Simulation summary

## first transition state in the aqueous cleavage of the Si-Si bond of SiF₃-SiH₂F (a cluster model of silicon) by HF₂⁻, 3 further explicit waters, etchant at 1 mol/L, associative path; at this point: Si-O forms and H transfer
ωB97M-V/SMD//B3LYP-D4 results
Si-Si Wiberg bond order (bond to the leaving group): 0.89
intrinsic atomic orbital charge on the central Si: 1.63 e
intrinsic atomic orbital charge on the leaving Si: 0.85 e
Si-O Wiberg bond order (forming bond): 0.25

## transition state in the aqueous oxidation of the Si-Si bond of SiF-Si at a corner of a ten-atom cage cut from silicon and capped with H, as on a (111) face (a cluster model of silicon) by H2SO5, 3 further explicit waters, etchant at 1 mol/L, its parts already together, one-step oxidation; at this point: 2 Si-O bonds form, Si-Si breaks, O-O breaks and 2 H transfers
ωB97M-V/SMD//B3LYP-D4 results
Si-Si Wiberg bond order (bond to the leaving group): 0.79
intrinsic atomic orbital charge on the central Si: 0.82 e
intrinsic atomic orbital charge on the leaving Si: 0.18 e
Si-O Wiberg bond order (forming bond): 0.46

## second transition state in the aqueous cleavage of the Si-Si bond of SiH3-SiH3 (a cluster model of silicon) by HF, 6 further explicit waters, etchant at 1 mol/L, associative path; at this point: Si-Si breaks and 2 H transfers
ωB97M-V/SMD//B3LYP-D4 results
Si-Si Wiberg bond order (bond to the leaving group): 0.11
intrinsic atomic orbital charge on the central Si: 1.03 e
intrinsic atomic orbital charge on the leaving Si: -0.09 e

## TS2 for aqueous cleavage of the Si-Si bond of SiH(SiH₃)₂-SiH₃ (silicon cluster model) by OH⁻, 1 further explicit water, etchant at 1 mol/L, associative path; at this point: Si-Si breaks
ωB97M-V/SMD//B3LYP-D4 results
Si-Si Wiberg bond order (bond to the leaving group): 0.53
intrinsic atomic orbital charge on the central Si: 0.51 e
intrinsic atomic orbital charge on the leaving Si: -0.01 e

## first transition structure for uncatalysed aqueous hydrolysis of the Si-Si bond of the silicon cluster model Si(OH)₃-SiH₂F, 3 further explicit waters, in pure water, associative path; at this point: Si-O forms
ωB97M-V/SMD//B3LYP-D4 results
Si-Si Wiberg bond order (bond to the leaving group): 0.87
intrinsic atomic orbital charge on the central Si: 1.49 e
intrinsic atomic orbital charge on the leaving Si: 0.84 e
Si-O Wiberg bond order (forming bond): 0.22

## the intermediate in the aqueous oxidation of the Si-Si bond of SiH2(SiH3)-SiH3 (a cluster model of silicon) by HO2⁻, 1 further explicit water, etchant at 1 mol/L, multistep oxidation; at this point: with the bond whole
ωB97M-V/SMD//B3LYP-D4 results
Si-Si Wiberg bond order (bond to the leaving group): 0.91
intrinsic atomic orbital charge on the central Si: 0.14 e
intrinsic atomic orbital charge on the leaving Si: 0.55 e

## the first transition state in the aqueous cleavage of the Si-Si bond of Si(OH)3-Si(SiH3)2GeH3 (a cluster model of SiGe) by HF2⁻, 3 further explicit waters, etchant at 1 mol/L, associative path; at this point: Si-F forms and H transfer
ωB97M-V/SMD//B3LYP-D4 results
Si-Si Wiberg bond order (bond to the leaving group): 0.85
intrinsic atomic orbital charge on the central Si: 1.58 e
intrinsic atomic orbital charge on the leaving Si: -0.21 e
Si-F Wiberg bond order (forming bond): 0.23

## third transition state in the aqueous cleavage of the Si-Si bond of SiF3-SiH(SiH3)2 (a cluster model of silicon) by F⁻, 3 further explicit waters, etchant at 1 mol/L, associative path; at this point: Si-Si breaks
ωB97M-V/SMD//B3LYP-D4 results
Si-Si Wiberg bond order (bond to the leaving group): 0.11
intrinsic atomic orbital charge on the central Si: 2.04 e
intrinsic atomic orbital charge on the leaving Si: -0.44 e

## transition state in the aqueous oxidation of the Si-Si bond of SiH(OH)2-SiH3 (a cluster model of silicon) by H2SO5, 3 further explicit waters, etchant at 1 mol/L, its parts already together, one-step oxidation; at this point: 2 Si-O bonds form, Si-Si breaks, O-O breaks and 3 H transfers
ωB97M-V/SMD//B3LYP-D4 results
Si-Si Wiberg bond order (bond to the leaving group): 0.90
intrinsic atomic orbital charge on the central Si: 1.22 e
intrinsic atomic orbital charge on the leaving Si: 0.31 e
Si-O Wiberg bond order (forming bond): 0.28

## second transition state in the aqueous oxidation of the Si-Si bond of SiHF₂-SiH₃ (a cluster model of silicon) by H₂SO₅, 3 further explicit waters, etchant at 1 mol/L, its parts already together, multistep oxidation; at this point: Si-O forms, Si-Si breaks, O-O breaks and H transfer
ωB97M-V/SMD//B3LYP-D4 results
Si-Si Wiberg bond order (bond to the leaving group): 0.75
intrinsic atomic orbital charge on the central Si: 1.39 e
intrinsic atomic orbital charge on the leaving Si: 0.33 e

## third transition state in the aqueous cleavage of the Si-Si bond of SiF3-Si(SiH3)(GeH3)2 (a cluster model of SiGe) by HF2⁻, 3 further explicit waters, etchant at 1 mol/L, associative path; at this point: Si-Si breaks
ωB97M-V/SMD//B3LYP-D4 results
remark: the vibrations don't confirm a saddle
Si-Si Wiberg bond order (bond to the leaving group): 0.14
intrinsic atomic orbital charge on the central Si: 2.04 e
intrinsic atomic orbital charge on the leaving Si: -0.41 e

## the second intermediate in the aqueous cleavage of the Si-Si bond of SiF-Si at a corner of a ten-atom cage cut from silicon and capped with H, as on a (111) face (a cluster model of silicon) by water (helped by NH3), 3 further explicit waters, etchant at 1 mol/L, associative path; at this point: with the bond broken and a new group on the center
ωB97M-V/SMD//B3LYP-D4 results
Si-Si Wiberg bond order (bond to the leaving group): 0.34
intrinsic atomic orbital charge on the central Si: 1.00 e
intrinsic atomic orbital charge on the leaving Si: -0.19 e
Si-O Wiberg bond order (new bond): 0.73